DFT results

According to r2SCAN+rVV10, Br1 F2 In1 (P3_221) has a density of 5.28 g/cm³, an energy above competing phases of 98 meV/atom and a cohesive energy of 3.58 eV/atom. At the r2SCAN level, Rh4Ti6N5 (P-3m1) (no spin) shows a density of 7.59 g/cm³, a cohesive energy of 6.25 eV/atom and a states at Fermi level of 0.637 per eV per atom. At the r2SCAN+rVV10 level, strontium chromate (Ia-3d) shows a density of 3.77 g/cm³, an energy above competing phases of 98 meV/atom and a cohesive energy of 5.34 eV/atom. Experiment gives SrCrO4 (monoclinic, P21/c) a density of 3.895 g/cm³ (288 K). According to r2SCAN, B1 La1 O5 Si1 (P3_1) has a density of 4.64 g/cm³, an energy above competing phases of -26 meV/atom and a cohesive energy of 6.87 eV/atom. At the r2SCAN level, Al1 Lu2 Re3 (P6_3/mmc) shows a density of 14.46 g/cm³, an energy above competing phases of -8 meV/atom, a cohesive energy of 6.13 eV/atom and a states at Fermi level of 0.56 per eV per atom. According to r2SCAN+rVV10, NaV2Mo2O8(AsO4) (P-1) has a density of 3.69 g/cm³, an energy above competing phases of 60 meV/atom and a cohesive energy of 5.51 eV/atom. According to r2SCAN+U, Co2Ga4O9 (C2/m) has a density of 5.99 g/cm³ and an energy above competing phases of 41 meV/atom. At the r2SCAN+rVV10 level, Be1 N4 Si2 Zn1 (Pc) shows a density of 4.19 g/cm³, an energy above competing phases of 30 meV/atom and a cohesive energy of 5.51 eV/atom. At the r2SCAN level, B1 In1 Sc1 (P-3m1) shows a density of 5.67 g/cm³, an energy above competing phases of 135 meV/atom, a cohesive energy of 4.76 eV/atom and a states at Fermi level of 0.64 per eV per atom. At the r2SCAN level, Te1 V7 (Pm-3) shows a density of 7.12 g/cm³, an energy above competing phases of 57 meV/atom, a cohesive energy of 4.47 eV/atom and a states at Fermi level of 0.65 per eV per atom. According to r2SCAN, Al1 Ba4 Cu7 O6 Sc2 (I4/mmm) has a density of 6.00 g/cm³, an energy above competing phases of 66 meV/atom, a cohesive energy of 5.01 eV/atom and a states at Fermi level of 0.19 per eV per atom. According to r2SCAN+rVV10, wurtzite LiBr (P63mc) has a density of 2.94 g/cm³, an energy above competing phases of 13 meV/atom and a cohesive energy of 3.27 eV/atom. Experiment gives LiBr (NaCl type, Fm-3m) a cohesive energy of 3.23 eV per atom. Experiment gives LiBr (cubic, Fm-3m) a density of 3.46 g/cm³ (298 K). At the r2SCAN level, NaCl-type strontium telluride shows a density of 4.74 g/cm³, an energy above competing phases of -338 meV/atom and a cohesive energy of 4.07 eV/atom. Experiment gives it a density of 4.83 g/cm³ (rock-salt) and a cohesive energy of 660 kJ/mol (heats of formation). At the r2SCAN+rVV10 level, Cl8 In2 V3 (P6_3/mmc) shows a density of 3.32 g/cm³ and a cohesive energy of 3.84 eV/atom. According to r2SCAN+D4, TeSO6 (P-1) has a density of 4.17 g/cm³. According to r2SCAN, Li2 O2 Sr1 (Pnma) has a density of 4.02 g/cm³ and a cohesive energy of 4.42 eV/atom. According to r2SCAN, europium molybdate (C2/c) has a density of 5.50 g/cm³, an energy above competing phases of -22 meV/atom and a cohesive energy of 5.77 eV/atom. According to r2SCAN, bcc niobium metal has a density of 8.57 g/cm³, a cohesive energy of 6.43 eV/atom and a states at Fermi level of 1.418 per eV per atom. In experiments on Nb (Im-3m), the density is 8.6 g/cm³ (bcc, 293 K) and the cohesive energy is 721.3 kJ/mol (enthalpy of atomisation). According to r2SCAN+rVV10, Bi2 Ca6 S9 (C2/c) (treated as non-magnetic) has a density of 3.80 g/cm³ and a cohesive energy of 4.56 eV/atom. At the r2SCAN+rVV10 level, MnP-type molybdenum monoarsenide shows a density of 8.80 g/cm³, an energy above competing phases of 36 meV/atom, a cohesive energy of 4.82 eV/atom and a states at Fermi level of 0.50 per eV per atom. At the r2SCAN level, O4 Rh2 Sr1 (Pnma) shows a density of 7.38 g/cm³ and a cohesive energy of 5.04 eV/atom. According to r2SCAN, Cu7 Pd6 Pt19 (R32) has a density of 17.15 g/cm³, a cohesive energy of 5.08 eV/atom and a states at Fermi level of 1.149 per eV per atom. According to r2SCAN+rVV10, Ag1 Cd3 O12 P3 Pd1 (C2/c) has a density of 5.52 g/cm³, an energy above competing phases of 33 meV/atom and a cohesive energy of 4.66 eV/atom. According to r2SCAN, Re1 Si4 V1 (P2_1/m) has a density of 7.24 g/cm³, an energy above competing phases of 25 meV/atom, a cohesive energy of 5.56 eV/atom and a states at Fermi level of 0.14 per eV per atom. According to r2SCAN, TaW2Pt2 (P4/mmm) has a density of 19.42 g/cm³, an energy above competing phases of 190 meV/atom, a cohesive energy of 7.35 eV/atom and a states at Fermi level of 0.75 per eV per atom. According to r2SCAN, Ba1 Se2 Zn1 (Pnma) has a density of 5.29 g/cm³ and a cohesive energy of 3.72 eV/atom. At the r2SCAN+rVV10 level, Ag1 Li1 Na2 O7 P2 (C222_1) shows a density of 3.65 g/cm³, an energy above competing phases of 12 meV/atom and a cohesive energy of 4.84 eV/atom. According to r2SCAN, Al3 La1 Rh2 (P6/mmm) has a density of 6.53 g/cm³, an energy above competing phases of 82 meV/atom, a cohesive energy of 5.13 eV/atom and a states at Fermi level of 0.55 per eV per atom. According to r2SCAN, inverse Heusler Fe2CoSi (F-43m) has a density of 7.65 g/cm³, an energy above competing phases of 8 meV/atom, a cohesive energy of 5.00 eV/atom and a states at Fermi level of 0.56 per eV per atom. At the r2SCAN level, Cu23 Sc6 (Fm-3m) shows a density of 7.18 g/cm³, an energy above competing phases of 27 meV/atom, a cohesive energy of 4.10 eV/atom and a states at Fermi level of 0.60 per eV per atom. At the r2SCAN+rVV10 level, F30 Mo1 O6 Te6 (P-1) shows a density of 4.44 g/cm³, an energy above competing phases of 15 meV/atom and a cohesive energy of 3.59 eV/atom. According to r2SCAN, In2 O7 Sb1 Y1 (Cmcm) has a density of 6.69 g/cm³, an energy above competing phases of 10 meV/atom and a cohesive energy of 5.12 eV/atom.